{"formula": "Ba2ZrSnO6", "sg": "Fm-3m", "xc": "PBE", "volume [A^3/atom]": 15}